Calculated properties

* Mg4Pb2Se5S [C2/m]: HSE06 mean atomic volume 22.8 Å³ per atom
* BaSrICl3 [R3m]: revTPSS formation energy per atom -2.43 eV atom⁻¹
* ZnPbSn2P3Sb [P1], +1% biaxial strain in the (100) plane: PBEsol (remark: without LO-TO splitting) highest Γ-point phonon frequency 327 cm-1
* Mg-Y-Pd compound Mg3YPd4 [P4/mmm]: r2SCAN electronic DOS in a window of about ±0.2 eV centered on the Fermi energy 0.336 states/eV per atom
* NaAuS2 (sodium gold sulfide) [P4/mbm]: PET-MAD-S 1.6+D3(BJ) (machine-learned potential) formation energy per atom -0.65 eV atom⁻¹
* La2Cu2Sn [Cmmm]: HISS calculated E_g 0.00 eV
* La-Mg-Ag compound LaMg2Ag4 [I4/mmm]: vdW-DF2 (remark: doubtful) electronic DOS in a window of about ±0.2 eV centered on the Fermi energy 0.605 states/eV per atom
* sodium ozonide [P21]: PBEsol bulk modulus B_0 22 GPa
* CsCd2GaSe4 (cesium cadmium gallium selenide) [I-42m]: r2SCAN formation energy per atom -0.84 eV atom⁻¹
* Al4PN2Sb [P-4m2]: PBEsol (remark: without LO-TO splitting) highest Γ-point phonon frequency 656 cm-1
* Ta-W compound Ta5W [Cmmm]: r²SCAN+SOC electronic DOS in a window of about ±0.4 eV centered on the Fermi energy 1.089 states/eV per atom
* Cu2CdSiS2Se2 [Fmm2], external pressure of 2 GPa: MS2 calculated minimum vertical band gap 1.055 eV
* WAs (tungsten arsenide) [P4/nmm]: r²SCAN-L calculated E_g 0.00 eV
* La-Pt-Ni-Zn compound La2PtNiZn4 [Amm2]: SevenNet-l3i5 (machine-learned potential) bulk modulus B_0 74 GPa
* Sc-La compound ScLa [P4/nmm]: PBEsol formation energy per atom 0.07 eV atom⁻¹
* KLi2Sb (potassium lithium antimonide) [Pmmn]: PBEsol (remark: doubtful) static dielectric constant 11.5
* Ca4GeS5 [I4]: r2SCAN (remark: without LO-TO splitting) highest Γ-point phonon frequency 258 cm-1
* CsPdO6Br [P312]: MACE-MPA-0+D3(BJ) (machine-learned potential) mean atomic volume 16.8 Å³ per atom
* Nb-Ni compound Nb2Ni [I4/mcm]: r2SCAN mean atomic volume 15.6 Å³ per atom
* MgMn3Se3Te [P3m1]: PBEsol (remark: not the ground state) net magnetization 1.85 μ_B/atom
* ordered In0.25Al0.75As [Amm2], at the lattice parameters of InAl3P4: M11 calculated E_g 5.78 eV
* C4F12P2 [P-1], external pressure of 1 GPa: HSE06+D3(BJ) calculated minimum vertical band gap 5.269 eV
* SrCaMo2O8 (strontium calcium molybdenum oxide) [I-4]: r2SCAN polycrystalline longitudinal sound velocity 5.370 km s⁻¹, v_t (polycrystal) 2.907 km s⁻¹, elastic Debye temperature θ_D 402.2 K
* KLi2CuO2 [I4/mmm]: SOGGA C11 76.29 GPa, C12 50.53 GPa, C13 41.26 GPa, C33 68.20 GPa, C44 -1.26 GPa
* Nb-V-Mn-Al compound NbV2Mn3Al6 [Imm2]: HISS mean atomic volume 12.8 Å³ per atom
* ordered Cd0.8Hg0.2Se [R3m], external pressure of 8 GPa: r2SCAN calculated E_g 0.70 eV
* Sn2Si3C4Ge [I-4m2]: PBEsol+SOC (remark: doubtful: it includes the strain energy of another functional's geometry) formation energy per atom 0.43 eV atom⁻¹
* Mo7Cu [P4/mmm]: r2SCAN mean atomic volume 15.2 Å³ per atom
* ordered Ge0.2Si0.8 [Imma]: PET-OMAD-S (machine-learned potential) elastic Debye temperature θ_D 484.0 K
* ordered CoSn0.25Ge1.75 [P-43m]: r2SCAN mean atomic volume 15.3 Å³ per atom
* BaMgZrSe4 [P4/nbm], +2.4% biaxial strain in the (001) plane: PBEsol mean atomic volume 32.2 Å³ per atom
* InGa3PBi3 [Amm2]: r2SCAN ρ 6.694 g/cc, average nearest-neighbor distance ⟨d_NN⟩ 2.628 Å, lattice parameter a 4.388 Å, length of lattice vector b 8.841 Å, length of lattice vector c 12.56 Å, mean Bi-site bond distance (CN = 4) 2.778 Å